Simulation summary

Within r²SCAN, Bi6O8S [R-3] (at 7.5 GPa) is found to have a calculated smallest direct gap of 2.300 eV.